Calculated properties

1. α-Al2O3 (R-3c, #167), substitutional C on the O site (C(O)), charge +1, spin 1/2, about C1 symmetry, nucleus: Al with 5 O at 1.87 to 2.02 Å and 1 C at 1.94 Å, 1.94 Å from the atom with the most spin: r2SCAN on HSE06 geometries (remark: this charge is never the stable one) ²⁷Al C_Q -12.3 MHz, Voronoi spin population of the atom -0.003 electrons
2. 2H-AlN, substitutional P on the N site (P(N)), charge +3, spin 1/2, about C1 symmetry, nucleus: Al with 4 N at 1.87 to 2.01 Å, 3.06 Å from the atom with the most spin: r2SCAN on HSE06 geometries (remark: a lower, rearranged state exists) ²⁷Al C_Q 10.3 MHz, Voronoi spin population of the atom 0.007 electrons